First-principles data

PBEsol predicts that Mo₃Sb (Pm3̄n, cubic) has a frequency of the highest optical mode at Γ in the computed cell of 245.4 cm⁻¹, a Poisson's ratio (Hill) of 0.311, a vL (polycrystal) of 5.980 km s⁻¹, a vt (polycrystal) of 3.133 km s⁻¹ and a ΘD (elastic) of 412.6 K.
HSE06 predicts that the neutral point defect V_Zr in NaBiZr₂O₆ (C2/m, monoclinic) (30-site supercell, all Δμ = 0 relative to the elemental phases) has a formation energy of 11.1 eV.
HSE06 predicts that a CrCuAl(001) slab (P4/nmm, tetragonal) (8.4 Å slab) (remark: doubtful: it includes the strain energy of another functional's geometry) has a specific surface energy of 1.7 J m⁻².
PBEsol gives V substituting for Nb (site 1 of 4) in Ta2Nb4As3P3 (Cm) (1 in 12) a DOS within ~0.4 eV of EF of 0.260 states/eV per atom.
r²SCAN predicts that HfBC (P6̄m2, hexagonal) has a mean atomic volume of 9 Å3/atom.
PBEsol+D3(BJ) gives Ga₄NAsPSb (C2, monoclinic) (remark: doubtful: it includes the strain energy of another functional's geometry) a mixing energy relative to Ga₄NAs₂Sb and Ga₄NP₂Sb in the I4̄2m structure of -0.538 meV/atom.
r2SCAN-L gives the point defect Lu_Pt in tetragonal platinous sulfide (1 out of 16) (remark: doubtful: it includes the strain energy of another functional's geometry) a substitutional energy of -2.7 eV.
r2SCAN+SOC predicts that a SrZn₂Al₅(010) slab (Immm, orthorhombic) (18.3 Å slab) has a workfunction of 4.0 eV.
rev-vdW-DF2 gives a neutral Zn vacancy in Ti3Zn2N (P4132) (24-atom cell, from the pure elements) (remark: doubtful: it includes the strain energy of another functional's geometry) a formation energy of 2.2 eV.
r²SCAN gives a (001) film of AgBS2 (about 9 Å thick (on the ordered crystal's own axes)) an EA of 4.1 eV.
vdW-DF3-opt2 gives the (010) surface of SrAg2GaSn (Imm2) (6.7 Å film) (remark: doubtful: it includes the strain energy of another functional's geometry) a specific surface energy of 0.8 J m⁻².
PBEsol gives a Hf₂NiAg₃(110) slab (P4mm, tetragonal) (4.8 Å slab) a workfunction of 4.4 eV.
PET-MAD-S 1.6 (machine-learned potential) gives the neutral point defect V_Se (next to 4 Zn) in Cd₃Zn₅S₅Se₃ (P1, triclinic) (32-site supercell, all Δμ = 0 relative to the elemental phases) a formation energy of 4.1 eV.
AM05 predicts that the neutral point defect V_Sb in Ni₂SnSb (P6̄m2, hexagonal) (32-atom simulation cell) has a DOS within ~0.4 eV of EF of 0.543 states/eV per atom.
HSE06 gives La3Al4GaSnO14 (C2) a mean atomic volume of 13 Å3/atom.
r²SCAN predicts that a Ti₂Fe₃Pt₄(001) slab (C2/m, monoclinic) (23.0 Å slab) (remark: doubtful) has a DOS within ~0.2 eV of EF of 0.653 states/eV per atom, a spin polarization P close to the Fermi level of -22.76 % and a largest atomic spin magnetic moment of 3.338 μ_B.
WC predicts that In₂BiTe (Cmcm, orthorhombic) has a DOS within ~0.2 eV of EF of 0.319 states/eV per atom.
r2SCAN+D4 predicts that SbPTe3 (C2/m) has a DOS within ~0.4 eV of EF of 0.143 states/eV per atom.
PBEsol predicts that the point defect Nb_Zr (site 2 of 3) in Zr₇TiN₈ (P4/mmm, tetragonal) (1 out of 14) has a DOS within ~0.4 eV of EF of 0.338 states/eV per atom.
PBEsol predicts that Cd₇HgSe₇Te (P3m1, trigonal) has a single-crystal elastic constant C33 of 79.66 GPa, a single-crystal elastic constant C44 of 12.29 GPa and a Poisson's ratio (Hill) of 0.370.
PBEsol predicts that the neutral point defect Cu_Nb in Nb₂MoCu (P4/mmm, tetragonal) (32-site supercell, all Δμ = 0 relative to the elemental phases) has a formation energy of 1.0 eV.
LDA gives the point defect Bi_Cd (site 1 of 2) in MgCd₃Te₄ (Amm2, orthorhombic) (x_Bi = 8.33%) a theoretical largest eigenvalue gap in the neighborhood of the Fermi level of 0.832 eV and a theoretical HOMO-LUMO energy gap ΔEHL of 0.000 eV.
HSE06 predicts that SrSbS2I (P21/m) has a theoretical band-gap energy of 2.5 eV.
HSE06 gives the neutral point defect Cdᵢ in Cd₄HfSnO₈ (P2/m, monoclinic) (28-site supercell, all Δμ = 0 relative to the elemental phases) (remark: doubtful: it includes the strain energy of another functional's geometry) a formation energy of 5.0 eV.
PBEsol+SOC gives the (100) surface of MnCo3 (I4/mmm) (3.5 Å film) a DOS within ~0.2 eV of EF of 1.208 states/eV per atom, a largest atomic spin magnetic moment of 3.746 μ_B and a magnitude of the largest atomic orbital magnetic moment of 0.092 μ_B.
HISS predicts that Mo2RuNi (I4/mmm) has a theoretical band-gap energy of 0.0 eV.
r²SCAN gives A15 Nb₃Ga a formation energy of -0.2 eV/atom.
HSE06 predicts that Zn2GeSiAs4 (I-4) has a conduction-band effective mass of 0.18 m₀.
BEEF-vdW gives Hf5In (P-62m) a DOS within ~0.2 eV of EF of 0.723 states/eV per atom.
HSE06 gives the neutral point defect Ir_Cu in Sc₂IrCu (P4/mmm, tetragonal) (32-site supercell, all Δμ = 0 relative to the elemental phases) (remark: doubtful: it includes the strain energy of another functional's geometry) a formation energy of -2.0 eV.
HISS+SOC gives the (010) surface plane of cadmium(II) telluride (CdTe) (Pbca, orthorhombic) (13.8 Å slab) an IP of 5.8 eV. In experiments on CdTe (F-43m), the ionisation energy is 5.7 eV.
r2SCAN+rVV10+SOC predicts that Sn₂PtSe₆ (P3̄1m, trigonal) has a hole eff. mass (directional harmonic avg.) of 0.356 m₀.